Relaxed structures from a DFT study of a free-standing (100) film of 3 cation layers cut from α-PbO2-type (Pbcn) SnO2; indexed on a 4.7 × 5.7 × 5.2 Å cell, bare

They can include metastable forms, forms that only their symmetry keeps from distorting, and reference structures, such as a clean host or a free molecule. Many lattices were held, and may come from another functional. Learned potentials proposed many of the starting structures, and made any amorphous part.

A film (12 O and 6 Sn atoms), relaxed in r2SCAN+rVV10:
18
Lattice="5.2296 0 0 0 5.7302 0 0 0 20.8" pbc="T T F"
O 0.339 0.579 6.976
O 2.954 5.14 6.976
Sn 3.957 0.744 8.072
Sn 1.342 4.975 8.072
O 2.232 0.705 9.214
O 4.759 2.239 9.243
O 2.144 3.48 9.243
O 4.846 5.014 9.214
Sn 1.243 2.002 10.4
Sn 3.857 3.717 10.4
O 0.254 0.705 11.586
O 2.956 2.239 11.557
O 0.341 3.48 11.557
O 2.868 5.014 11.586
Sn 3.758 0.744 12.728
Sn 1.143 4.975 12.728
O 2.146 0.579 13.824
O 4.761 5.14 13.824
